PBEsol with a finer k-mesh on r2SCAN+rVV10 geometries predicts that t-PbZr<sub>0.5</sub>Ti<sub>0.5</sub>O<sub>3</sub>(001) (space group P4mm) between Ir-terminated IrAl(001) electrodes in short circuit (16 cation planes thick, ending in (Zr,Ti)O2 below and PbO above, ordered alloy, CsCl-type IrAl strained to fit the film, abrupt single-domain model, polarized away from the top interface) (remark: the same calculation in HSE06 missed its lab check; the electrode is strained by up to 5.7%; carriers spilled into the film in r2SCAN+rVV10, so barriers and fields reflect a pinned band edge, not the interface) has an E<sub>C</sub> − E<sub>F</sub> at the interface that the polarisation points away from of 1.12 eV, an n-type Schottky barrier with polarisation pointing towards the interface of -0.20 eV, a hole injection barrier at the electrode from which the polarization points away of 1.30 eV and an E<sub>F</sub> − E<sub>V</sub> at the interface that the polarisation points towards of 2.61 eV. spin-polarized r2SCAN+rVV10 on geometries relaxed without spin gives a zero-bias MIM junction of FE Hf<sub>0.5</sub>Zr<sub>0.5</sub>O<sub>2</sub>(001) (Pca2_1) with Mo(110) on both sides (8 cation planes thick, ordered alloy, bcc Mo strained to fit the film, abrupt single-domain model, polarization relative to cubic fluorite, Ti replacing the metal in the top electrode's first plane, P pointing toward the top interface) (remark: the same calculation in HSE06 missed its lab check; a band edge is near the Fermi level in r2SCAN+rVV10, so carriers may spill into the film; electrons in the film probably pin an interface's barrier) an E<sub>C</sub> − E<sub>F</sub> at the interface that the polarisation points away from of 1.45 eV, an n-type Schottky barrier with polarisation pointing towards the interface of 0.28 eV, a hole injection barrier at the electrode from which the polarization points away of 3.14 eV and an E<sub>F</sub> − E<sub>V</sub> at the interface that the polarisation points towards of 4.31 eV. TASK on r2SCAN+rVV10 geometries gives a shorted capacitor of polar (Pca21) Hf0.5Zr0.5O2 (111) between Ir(111) electrodes (6 cation planes thick, ordered alloy, fcc Ir strained to fit the film, abrupt single-domain model, polarization counted from cubic fluorite, with 1/2 H added for each outermost cation at its top interface, polarized away from the top interface) (remark: the same calculation in HSE06 missed its lab check) an E<sub>C</sub> − E<sub>F</sub> at the interface that the polarisation points away from of 2.67 eV, an n-type Schottky barrier with polarisation pointing towards the interface of 2.72 eV, a hole injection barrier at the electrode from which the polarization points away of 2.64 eV and an E<sub>F</sub> − E<sub>V</sub> at the interface that the polarisation points towards of 2.59 eV. TASK on r2SCAN+rVV10 geometries predicts that a shorted capacitor of tetragonal (P42/nmc) HfO2 (100) between O-ended RuO2(100) electrodes (8 cation planes thick, clamped to the polar phase's lattice, pseudocubic indices, fourfold axis in the plane along the polar phase's long axis, rutile RuO2 strained to fit the film, abrupt single-domain model) (remark: the same calculation in HSE06 missed its lab check; the film's middle turned polar; an electrode reconstructed) has a two-interface average electron barrier Φ<sub>e</sub> of 3.75 eV and a two-interface average hole barrier Φ<sub>h</sub> of 2.06 eV. PBEsol on r2SCAN+rVV10 geometries predicts that a shorted capacitor of polar (Pca21) ZrO2 (001) between Ti-ended TiN(111) electrodes (8 cation planes thick, rock-salt TiN strained to fit the film, abrupt single-domain model, polarization counted from cubic fluorite, with 1/2 H added for each outermost cation at its top interface, polarized away from the top interface) (remark: the same calculation in HSE06 missed its lab check; a band edge is near the Fermi level in r2SCAN+rVV10, so carriers may spill into the film; electrons in the film probably pin an interface's barrier) has an E<sub>C</sub> − E<sub>F</sub> at the interface that the polarisation points away from of 0.61 eV, an n-type Schottky barrier with polarisation pointing towards the interface of 0.26 eV, a hole injection barrier at the electrode from which the polarization points away of 3.26 eV and an E<sub>F</sub> − E<sub>V</sub> at the interface that the polarisation points towards of 3.60 eV. TASK on r2SCAN+rVV10 geometries gives FE Hf<sub>0.5</sub>Zr<sub>0.5</sub>O<sub>2</sub>(111) (Pca2_1) between (111)-oriented platinum plates with no voltage across them (6 cation planes thick, ordered alloy, fcc Pt strained to fit the film, abrupt single-domain model, polarization counted from cubic fluorite, with 1/2 O added for each outermost cation at its top interface, polarized away from the top interface) (remark: the same calculation in HSE06 missed its lab check; an electrode reconstructed) an E<sub>C</sub> − E<sub>F</sub> at the interface that the polarisation points away from of 3.76 eV, an n-type Schottky barrier with polarisation pointing towards the interface of 2.88 eV, a hole injection barrier at the electrode from which the polarization points away of 1.54 eV and an E<sub>F</sub> − E<sub>V</sub> at the interface that the polarisation points towards of 2.42 eV. LDA on r2SCAN+rVV10 geometries gives a zero-bias junction of FE Hf<sub>0.5</sub>Zr<sub>0.5</sub>O<sub>2</sub>(001) (Pca2_1) with N-terminated TiN(111) on both sides (8 cation planes thick, ordered alloy, rock-salt TiN strained to fit the film, abrupt single-domain model, polarization counted from cubic fluorite, with 1/2 O added and 1/2 H added for each outermost cation at its top interface, polarized away from the top interface) (remark: the same calculation in HSE06 missed its lab check; an electrode reconstructed) an E<sub>C</sub> − E<sub>F</sub> at the interface that the polarisation points away from of 2.90 eV, an n-type Schottky barrier with polarisation pointing towards the interface of 3.91 eV, a hole injection barrier at the electrode from which the polarization points away of 1.15 eV and an E<sub>F</sub> − E<sub>V</sub> at the interface that the polarisation points towards of 0.13 eV. PBEsol on r2SCAN+rVV10 geometries predicts that a shorted capacitor of tetragonal (P4mm) PbZr0.5Ti0.5O3 (001) between O-ended RuO2(101) electrodes (11 cation planes thick, ending in (Zr,Ti)O2, ordered alloy, rutile RuO2 strained to fit the film, abrupt single-domain model) (remark: the same calculation in HSE06 missed its lab check; the electrode is strained by up to 5.5%; an electrode reconstructed; sensitive to spin) has an E<sub>C</sub> − E<sub>F</sub> at the interface that the polarisation points away from of 1.93 eV, an n-type Schottky barrier with polarisation pointing towards the interface of 0.89 eV, a hole injection barrier at the electrode from which the polarization points away of 0.49 eV and an E<sub>F</sub> − E<sub>V</sub> at the interface that the polarisation points towards of 1.53 eV. PBEsol on r2SCAN+rVV10 geometries gives a zero-bias MIM junction of FE HfO<sub>2</sub>(111) (Pca2_1) with Ru(0001) on both sides (6 cation planes thick, hcp Ru strained to fit the film, abrupt single-domain model, polarization counted from cubic fluorite, with 1/2 O removed and 1/2 N added for each outermost cation at its top interface, polarized away from the top interface) (remark: the same calculation in HSE06 missed its lab check) an E<sub>C</sub> − E<sub>F</sub> at the interface that the polarisation points away from of 1.77 eV, an n-type Schottky barrier with polarisation pointing towards the interface of 2.04 eV, a hole injection barrier at the electrode from which the polarization points away of 2.61 eV and an E<sub>F</sub> − E<sub>V</sub> at the interface that the polarisation points towards of 2.34 eV. r2SCAN+rVV10 gives a wurtzite AlN(0001) film sandwiched between two Pt(111) electrodes under short-circuit boundary conditions (8 cation planes thick, fcc Pt strained to fit the film, abrupt single-domain model, with 1 N removed and 1 O added for each outermost cation at its top interface, polarized away from the top interface) (remark: the same calculation in HSE06 missed its lab check; an electrode reconstructed) an E<sub>C</sub> − E<sub>F</sub> at the interface that the polarisation points away from of 2.78 eV, an n-type Schottky barrier with polarisation pointing towards the interface of 3.48 eV, a hole injection barrier at the electrode from which the polarization points away of 2.17 eV and an E<sub>F</sub> − E<sub>V</sub> at the interface that the polarisation points towards of 1.47 eV. RPBE on r2SCAN+rVV10 geometries gives a shorted capacitor of polar (Pca21) ZrO2 (111) between Ru(0001) electrodes (6 cation planes thick, hcp Ru strained to fit the film, abrupt single-domain model, polarization counted from cubic fluorite, with 1/2 O added and 1/2 H added for each outermost cation at its top interface, polarized away from the top interface) (remark: the same calculation in HSE06 missed its lab check) an E<sub>C</sub> − E<sub>F</sub> at the interface that the polarisation points away from of 1.74 eV, an n-type Schottky barrier with polarisation pointing towards the interface of 1.69 eV, a hole injection barrier at the electrode from which the polarization points away of 2.18 eV and an E<sub>F</sub> − E<sub>V</sub> at the interface that the polarisation points towards of 2.23 eV. PBEsol on r2SCAN+rVV10 geometries predicts that FE ZrO<sub>2</sub>(111) (Pca2_1) between (111)-oriented gold plates with no voltage across them (sharp-interface monodomain model, 6 cation planes, fcc Au strained to the film's in-plane cell, cubic fluorite reference for P) (remark: the same calculation in HSE06 missed its lab check; the electrode is strained by up to 6.8%; an electrode reconstructed) has an E<sub>C</sub> − E<sub>F</sub> at the interface that the polarisation points away from of 1.90 eV, an n-type Schottky barrier with polarisation pointing towards the interface of 1.62 eV, a hole injection barrier at the electrode from which the polarization points away of 1.95 eV and an E<sub>F</sub> − E<sub>V</sub> at the interface that the polarisation points towards of 2.23 eV. LDA on r2SCAN+rVV10 geometries predicts that a zero-bias MIM junction of FE HfO<sub>2</sub>(001) (Pca2_1) with Mo(110) on both sides (8 cation planes thick, bcc Mo strained to fit the film, abrupt single-domain model, polarization counted from cubic fluorite, with 1 O added for each outermost cation at its top interface, polarized away from the top interface) (remark: the same calculation in HSE06 missed its lab check) has an E<sub>C</sub> − E<sub>F</sub> at the interface that the polarisation points away from of 1.90 eV, an n-type Schottky barrier with polarisation pointing towards the interface of 1.95 eV, a hole injection barrier at the electrode from which the polarization points away of 2.39 eV and an E<sub>F</sub> − E<sub>V</sub> at the interface that the polarisation points towards of 2.35 eV. RPBE on r2SCAN+rVV10 geometries gives a zero-bias MIM junction of FE HfO<sub>2</sub>(001) (Pca2_1) with W(110) on both sides (8 cation planes thick, electrodes of bcc tungsten strained to match the film, sharp single-domain model, polarization counted from cubic fluorite, 1/2 O removed and 1/2 N added for every outermost cation at the top interface, polarized toward the top interface) (remark: the same calculation in HSE06 missed its lab check) an E<sub>C</sub> − E<sub>F</sub> at the interface that the polarisation points away from of 1.58 eV, an n-type Schottky barrier with polarisation pointing towards the interface of 1.28 eV, a hole injection barrier at the electrode from which the polarization points away of 2.97 eV and an E<sub>F</sub> − E<sub>V</sub> at the interface that the polarisation points towards of 3.27 eV. HSE06 band edges on the r2SCAN+rVV10 line-up gives a shorted capacitor of tetragonal (P4mm) PbZr0.5Ti0.5O3 (001) between Cr(001) electrodes (17 cation planes thick, ending in (Zr,Ti)O2, ordered alloy, bcc Cr strained to fit the film, abrupt single-domain model) (remark: this method missed its lab check; carriers spilled into the film in r2SCAN+rVV10, so barriers and fields reflect a pinned band edge, not the interface) an E<sub>C</sub> − E<sub>F</sub> at the interface that the polarisation points away from of 0.92 eV, an n-type Schottky barrier with polarisation pointing towards the interface of 0.20 eV, a hole injection barrier at the electrode from which the polarization points away of 2.62 eV and an E<sub>F</sub> − E<sub>V</sub> at the interface that the polarisation points towards of 3.35 eV. r2SCAN+rVV10 predicts that a zero-bias junction of FE Hf<sub>0.5</sub>Zr<sub>0.5</sub>O<sub>2</sub>(001) (Pca2_1) with Ta-terminated TaN(111) on both sides (8 cation planes thick, ordered alloy, rock-salt TaN strained to fit the film, abrupt single-domain model, polarization counted from cubic fluorite, with 1 O added for each outermost cation at its top interface, polarized away from the top interface) (remark: the same calculation in HSE06 missed its lab check) has an E<sub>C</sub> − E<sub>F</sub> at the interface that the polarisation points away from of 0.88 eV, an n-type Schottky barrier with polarisation pointing towards the interface of 1.80 eV, a hole injection barrier at the electrode from which the polarization points away of 3.74 eV and an E<sub>F</sub> − E<sub>V</sub> at the interface that the polarisation points towards of 2.83 eV.